{"formula": "interstitial O in a stack of monoclinic HfO2(010) between TiN(001) electrodes with 7.5 more O per nm²", "case": "9.9 Å from the electrode's outer plane at interface 2, in the monoclinic HfO2, 9.4×10¹³ per cm²", "xc": "HSE06", "remark": "one site in one model", "defect charge state q at the Fermi level of the electrode [e]": -2, "Bader electrons gained by the electrode from the defect": -0.77, "shortest interatomic distance from the O atom to a bonded neighbor, Hf [Å]": 2.07, "atoms-in-molecules (AIM) net charge on the oxygen atom [e]": -1.34}